DFT results

Task: estimate the r2SCAN + Landauer transport result for the B20 CoSi(001) homojunction at an interfacial Cl coverage of 7.8 atoms nm⁻² (stacking from bottom to top, close-packed rows parallel) (remark: this method missed its lab check on sharp joins of pure metals; an idealized interface; sensitive to the cell, as the crystal has few channels).
Answer: specific resistance of one spin channel alone (spin up) 379 fΩ m² and specific resistance of one spin channel alone (spin down) 1810 fΩ m²

Q: What does DFT-PBEsol give for Ag_i diffusion in MgO [Fm-3m] (path: the lowest for long-range travel, charge +1) (remark: a rival form or path lies close; not checked against measurements)?
A: The lowest principal value of the saddle's elastic dipole less the ground state's orientation average (positive if it expands the crystal) is -16.8 eV, the middle principal value of the saddle's elastic dipole less the ground state's orientation average (positive if it expands the crystal) is 5.6 eV and the highest principal value of the saddle's elastic dipole less the ground state's orientation average (positive if it expands the crystal) is 11.4 eV.

Task: estimate the HSE06 at r2SCAN's lattice result for the silicon–zinc complex (Si_Ga–Zn_Ga) in InGaZnO4 [P2/m] (Ga and Zn ordered in rows, charge 0, C1 symmetry, local vibrational mode: the 2nd highest of 4) (remark: its lab check passed, but had no case like this).
Answer: harmonic wavenumber 872 cm-1

Task: estimate the scalar-relativistic r2SCAN result for an isolated F⁰–Co⁰ atom pair (most stable electronic state found within the spin-unrestricted approach).
Answer: expectation value of S² (0.4 Å apart) 2.09, expectation value of S² (0.45 Å apart) 2.08, expectation value of S² (0.5 Å apart) 2.07, expectation value of S² (0.6 Å apart) 2.04, expectation value of S² (0.7 Å apart) 2.02 and expectation value of S² (0.8 Å apart) 2.01

Q: What does optB88-vdW//r2SCAN+rVV10 give for the reaction O-H* + GaMe3 → O-GaMe2* + CH4 (GaMe3 = trimethylgallium) on amorphous HfO2 with 6.7×10¹⁴ OH/cm² (in-plane cell area 1.19 nm²) (remark: r2SCAN+rVV10 missed its lab check on barriers; one patch of a glass that a learned potential made)?
A: The activation barrier (from the adsorbed state) is 0.53 eV and the transition-state energy (relative to the separated reactants) is -0.51 eV.

Q: What does transition-state theory on r2SCAN+rVV10 give for the reaction O-H* + WCl5 → O-WCl4* + HCl at a full inhibitor layer of (dimethylamino)trimethylsilane (bound by SiMe3(NMe2) + H* → SiC3H9* + C2H7N; 2.7 per nm²) on amorphous Al2O3 with 7.2 OH per nm² (1.11 nm² cell, gas at 10 Pa) (remark: not checked against measurements; from a constrained structure, not a true saddle; one patch of a glass that a learned potential made; the slab has a lower form; with estimated vibrations)?
A: The Arrhenius activation energy of the reaction from the adsorbed state (400 °C) is 1.40 eV, the log10 of the prefactor of the reaction from the adsorbed state in s⁻¹ (400 °C) is 12.4, the log10 of the rate constant of the reaction from the adsorbed state in s⁻¹ (400 °C) is 2.0, the log10 of the reverse rate constant in s⁻¹ (400 °C) is 8.1 and the log10 of the reaction probability per collision (400 °C) is -10.7.

Task: estimate the DFT-HSE06 result for extra H atom at an interstitial site near the amorphous HfO2/amorphous In3GaZn2O8 interface (z = 6.3 Å into a-In3GaZn2O8 (z = 0 at interface 1), nearest bonded atoms 1 O at q = +1 and 2 In at q = -1, ε_F = ε_VBM of a-In3GaZn2O8, μ set by molecular H2) (remark: one site in one model; not checked against measurements).
Answer: formation energy (charge +1) -2.86 eV and formation energy (charge 0) 2.31 eV

Task: estimate the HSE06 on r2SCAN+rVV10 geometries result for t-phase ZrO2 (space group P42/nmc) with 6.25 cation% Ce (coherent with the (111) plane of the polar phase at 0% biaxial strain, in its own most stable orientation, one SQS supercell (Zr30Ce2O64)) (remark: the same calculation in r2SCAN+rVV10 missed its lab check).
Answer: energy relative to the polar Pca21 film 23.5 meV per formula unit

Q: What does r2SCAN+rVV10 give for the etch step (*N)3SiF + HCl(g) → (*N)2SiClF + *NH (HCl breaking the Si-N back bond) on Si3N4 (amorphous, surface F: 4.3 nm⁻², surface NH: 4.3 nm⁻²) (Si site with initial bond lengths Si-F 1.58 Å and Si-N 1.73, 1.77, 1.80 Å, breaking the 1.77 Å bond, 1.16 nm² cell) (remark: not checked against measurements; its edge-sharing tetrahedra may be unusually reactive; one patch of a glass that a learned potential made; one site of one small amorphous model; the surface is metastable, as it has a lower form)?
A: The reaction energy (from the separated reactants to the product) is 0.03 eV.

Task: estimate the scalar-relativistic Hartree-Fock result for an isolated Co⁰–Rb⁰ atom pair (lowest-lying state found, central collision (b = 0), energy in the centre-of-mass frame) (remark: not checked against measurements).
Answer: distance of closest approach (at 3000 eV) 0.404 Å

Q: What does r2SCAN+rVV10 give for the band of the antisymmetric deformation of CH3 bonded to N (the higher in wavenumber of 2 such; one mode per cell) at the reacting site after the step Si-H* + Hf(NEtMe)4 → Si-NEtMe* + HfH(NEtMe)3 on H/Si(100)-(2×1) at 1 ML coverage (one H on each dimerized Si) (1.2 nm² per periodic cell) (remark: the product may have lower forms)?
A: The harmonic wavenumber is 1502 cm-1 and the harmonic wavenumber with D in place of H is 1077 cm-1.

Task: estimate the r2SCAN+rVV10//rev-vdW-DF2 result for SiN adsorbed on Al3Sc(111) exposing both Al and Sc atoms (remark: the same calculation in rev-vdW-DF2 missed its lab check).
Answer: formation energy (against NH3(g), SiH4(g) and H2(g)) -0.40 eV

Q: What does r2SCAN+rVV10 give for antipolar o-Hf0.5Zr0.5O2 (Pbca) with 6.25% Gd cation substitution compensated by 1.56% vacancies on the O sublattice (coherent with the (111) plane of the polar phase at 0% biaxial strain, in its own most stable orientation, one SQS supercell (Hf15Zr15Gd2O63))?
A: The effective coordination number of O is 3.4 and the mean bond length of O is 2.144 Å.

Task: estimate the RPBE//rev-vdW-DF2 result for the SiF3* → SiF2* + F* step on the Si-terminated IrSi(011) slab (axes b < a < c) (remark: not checked against measurements).
Answer: reaction energy (each species adsorbed separately) -0.51 eV

Q: What does r2SCAN+rVV10 give for a pseudomorphic Ir film on Re(0001) (1-ML overlayer)?
A: The work function is 4.96 eV, the shortest distance from the first layer to substrate Re is 2.63 Å, the Bader charge per atom of the first layer is -0.32 e, the magnitude of the top layer's Hirshfeld spin moment per atom is 0.00 μB and the top layer's d-band centre relative to the Fermi level is -2.44 eV.

Q: What does DFT-r2SCAN give for C on Si's site next to F on C's site in 4H-SiC [P63mc] (4H polytype, charge +3, on the Si site with 4 C at 1.88 to 1.89 Å and the C site with 4 Si at 1.88 to 1.90 Å, atom: F with 3 Si at 1.93 to 2.30 Å, part of the defect)?
A: The Bader charge of F (ground state) is -0.92 e.

Task: estimate the PBEsol ΔSCF on r2SCAN+rVV10 geometries result for a Si atom (bonded to 4 C) of gaseous vinyltrimethylsilane (SiMe3(vinyl)) (molecule in vacuo).
Answer: core-level Si 2p3/2 binding energy (from the vacuum level, calibrated to one measured line) 105.77 eV and core-level Si 2p3/2 binding-energy shift (relative to Si bonded to 4 H in gaseous SiH4) -1.33 eV

Task: estimate the ωB97M-V//ωB97X-D3(BJ) result for O atom elimination from COBr upon gas-phase electron capture to leave the CBr⁻ anion (remark: not checked against measurements).
Answer: thermochemical threshold energy at 0 K 6.20 eV

Task: estimate the PBEsol (partly with r2SCAN force constants) + T-matrix and Boltzmann transport result for a nitrogen dopant on an oxygen site in alpha-BeO (uncharged, 1 unpaired spin per defect, 1×10^20 defects per cm³, mean over directions) (remark: the same calculation in r2SCAN missed its lab check; leaves out scattering by the defect's spin or reorientation).
Answer: lattice thermal conductivity at 300 K (with only the defect's mass change) 366 W/(m K) and lattice thermal conductivity at 300 K (with only the defect's force-constant change) 187 W/(m K)

Q: What does HSE06 on r2SCAN geometries give for an In atom (bonded to 6 O; to 5 O without the defect; 2.68 Å from the defect) at interstitial H (charge -1; as a hydroxyl; nearest metals In at 2.6 Å, Zn at 2.7 Å, In at 2.7 Å, In at 2.7 Å and Zn at 2.8 Å) in amorphous In-Zn-O with In:Zn = 2:1 (remark: such values missed their lab check, which had only other elements; a learned potential made the glass; it may ionize in a larger cell; metals trap two of the electrons, and in HSE06 such forms are almost never as stable as charge +1)?
A: The quadrupole coupling C_Q of ¹¹⁵In is 165 MHz.

Q: What does HSE06 on r2SCAN geometries give for an O atom (bonded to 3 In; 3.49 Å from the defect) at an O vacancy (charge 0; the missing O was bonded to 4 In; nearest metals In at 1.8 Å, In at 2.2 Å, In at 2.9 Å, In at 3.0 Å and In at 3.1 Å) in amorphous In2O3 (remark: such values missed their lab check; a learned potential made the glass; it may ionize in a larger cell; includes a lasting rearrangement of the glass)?
A: The quadrupole coupling C_Q of ¹⁷O is 5.54 MHz.

Task: estimate the DFT-PBEsol result for a tin dopant on a germanium site in zinc-blende GeSi [F-43m] (ordered cell, neutral defect).
Answer: on-site force constant of Sn (in any direction) 11.7 eV/Å²

Q: What does r2SCAN + Boltzmann transport with a constant mean free path give for In3S4 [Fd-3m] (DFT-r2SCAN optimised crystal structure) (remark: not checked against measurements)?
A: The transverse orbital magnetoresistance Δρ/ρ (averaged over three axes, with field times mean free path at 100 T nm) is 0.23 %, the transverse orbital magnetoresistance Δρ/ρ (averaged over three axes, with field times mean free path at 1000 T nm) is 11 %, the longitudinal orbital magnetoresistance Δρ/ρ (averaged over three axes, with field times mean free path at 100 T nm) is 0.18 % and the longitudinal orbital magnetoresistance Δρ/ρ (averaged over three axes, with field times mean free path at 1000 T nm) is 7.3 %.

Task: estimate the r2SCAN+rVV10 result for the band of the rock of CH3 bonded to N (mixed with the antisymmetric Si-O stretch of O bonded to two Si; the 3rd highest in wavenumber of 6 such; 6 modes per cell) at the reacting site after the step O-H* + SiMe2(NMe2)2 → O-SiMe(NMe2)2* + CH4 on a-SiO2 surface at a coverage of 4.1 OH/nm² (1.5 nm² per periodic cell) (remark: such values missed their lab check in r2SCAN+rVV10; one small patch, and a learned potential made the glass; the product may have lower forms).
Answer: harmonic wavenumber (intensity-weighted mean) 1157 cm-1 and harmonic wavenumber with D in place of H 1003 cm-1